DFT results

TaTcO4 in P-1, no spin / r2SCAN / enthalpy of formation: -2.30 eV per atom
tetragonal CaCo2O4 in I-4 / PBE / V/N: 12.9 Å³/atom
K2CoPdF6 in R32 / r2SCAN+U / magnetization M: 0.00 μB per atom
hexagonal AgI in P6_3mc / r2SCAN+rVV10 / enthalpy of formation: -0.27 eV per atom; vs experimental value: AgI (iodargyrite, P63mc): formation enthalpy = -14.91 kcal/mol (298 K)
tetragonal Pu2RuAg in P4/mmm / PBE / largest site-resolved magnetic moment: 5.42 Bohr magnetons / magnetic polarization J: 0.58 T / Fermi-level spin polarization magnitude: 43 % / energy change from FM to the most stable non-FM ordering: -3 meV per magnetic atom
orthorhombic CuFe2VS4 in Fmm2 / a test of r2SCAN+rVV10's magnetic order (no splitting calculated) / mean AM spin splitting at the HSE06 level: 0.000 eV
orthorhombic K2NaInAs2 in Ibam / HSEsol / magnetization M: 0.00 μB per atom
monoclinic GaPO4 in P2_1/c / PBE / enthalpy of formation: -1.74 eV per atom; vs experimental value: GaPO4 (trigonal, P3121): formation enthalpy = -1413 kJ/mol